Computed values

| crystal | symmetry | case | method | remark | theoretical lowest direct bandgap [eV] |
|---|---|---|---|---|---|
| Au2HgSnSSe3 | Cm, monoclinic | - | r²SCAN | doubtful: this method may have relaxed the cell to another structure than the given one | 0.652 |
| YRhH6 | R-3m, rhombohedral | on the lattice of LaRhH6 | LDA | - | 1.835 |
| Cs2AuF | R-3m, rhombohedral | - | DD-RSH-CAM+SOC | - | 4.070 |
| Sc2GaN3 | C2/c, monoclinic | on the lattice of Sc2InN3 | HSE06 | - | 2.556 |